First-principles data

Task: estimate the r2SCAN+rVV10 result for wurtzite GaN with Zn on 16.7% of the cation sites and Hf on 16.7% of the cation sites ((0001) film at -2% biaxial strain, one quasi-random Ga32Zn8Hf8N48 cell) (remark: not checked against measurements).
Answer: longitudinal sound speed along c at open circuit 6.81 km/s

Task: estimate the DD-RSH-CAM result for As_Se in alpha-GeSe (Pnma) (remark: may be too deep; this method missed its lab check).
Answer: transition level above valence band (0/-1) 0.18 eV and transition level below conduction band (0/-1) 1.12 eV

Q: What does r2SCAN (VASP) give for W on Al's site at the coherent twin boundary on (111) in Al (Fm-3m)?
A: The relaxation volume (far from the fault) is -2.8 Å³.

Q: What does ωB97M-V/SMD//B3LYP-D4 with no outer waters give for the aqueous conversion of [Y(HO2)3(H2O)3] (roughly capped square antiprismatic, singlet, ligand bound by 3 O and 3 OH, protonated at coordinated O ×3) to [Y(HO2)3(H2O)2] (dodecahedral, singlet, ligand bound by 3 O and 3 OH, protonated at coordinated O ×3) (balanced by liquid water; ligand, in any protonation state: peroxide) (remark: not checked against measurements)?
A: The standard Gibbs energy change at 25 °C is 9.2 kJ/mol.

Q: What does RPBE//rev-vdW-DF2 give for the reaction Co(iPr-amd)* → Co(CH3CH(CH2)NC(CH3)NCH(CH3)CH3)* + H* on Al/Co-terminated CoAl(110) (iPr-amd: N,N'-diisopropylacetamidinate) (remark: this method puts whole depositions too far uphill; the program warned about an electronic state)?
A: The reaction energy (each species adsorbed separately) is -0.45 eV.

Task: estimate the DD-RSH-CAM result for Si_As in B3 AlAs (remark: this method missed its lab check).
Answer: transition level above valence band (0/-1) 0.79 eV and transition level below conduction band (0/-1) 1.44 eV

Q: What does LAK on r2SCAN geometries give for an O atom (bonded to 1 In, 1 Ga and 2 Zn; 2.71 Å from the defect) at an O vacancy holding one H (charge +1; as H on metal; the missing O was bonded to 2 In and 2 Zn; nearest metals In at 2.0 Å, Zn at 2.2 Å, Zn at 2.2 Å, In at 2.6 Å and Zn at 3.2 Å) in a-InGaZnO4 (remark: such values missed their lab check; a learned potential made the glass)?
A: The quadrupole coupling C_Q of ¹⁷O is -2.30 MHz.

Task: estimate the DFT (LDA) result for wurtzite AlN with La on 8.33% of the cation sites, with the dopants filling adjacent basal planes in turn (stress-free, Al44La4N48 cell, single domain) (remark: the same calculation in r2SCAN+rVV10 missed its lab check).
Answer: piezoelectric constant d33 8.0 pm/V, piezoelectric constant d31 -3.3 pm/V, piezoelectric constant d15 -6.7 pm/V and piezoelectric constant d33,f of a clamped film (along c) 5.65 pm/V

Q: What does rev-vdW-DF2 give for CH3CH(CH2)CH3(ads) → CH3C(CH2)CH3(ads) + H(ads) on Al-terminated Al3Ti(110) (remark: not checked against measurements)?
A: The reaction energy (each species adsorbed separately) is 0.34 eV.

Task: estimate the DFT-HSE06 result for Y_In in ordered In0.125Al0.875N (Cm) (an ordered alloy).
Answer: highest stable charge 1 e and lowest stable charge 0.00 e

Q: What does r2SCAN + Boltzmann transport with a constant mean free path give for LaRh3Si2 (P6/mmm) (r2SCAN structure) (remark: not checked against measurements)?
A: The transverse orbital magnetoresistance Δρ/ρ (averaged over three axes, with field times mean free path at 100 T nm) is 1.5 %, the transverse orbital magnetoresistance Δρ/ρ (averaged over three axes, with field times mean free path at 1000 T nm) is 27 %, the longitudinal orbital magnetoresistance Δρ/ρ (averaged over three axes, with field times mean free path at 100 T nm) is 0.68 % and the longitudinal orbital magnetoresistance Δρ/ρ (averaged over three axes, with field times mean free path at 1000 T nm) is 12 %.

Task: estimate the r2SCAN with semicore states result for a Zn atom (bonded to 4 O at 1.91 to 2.07 Å) in amorphous phase of In-Ga-Zn-O with 5:1:6 cation stoichiometry (defect-free, quenched sample 2) (remark: such values missed their lab check; a learned potential made the glass).
Answer: quadrupole coupling C_Q of ⁶⁷Zn 32.2 MHz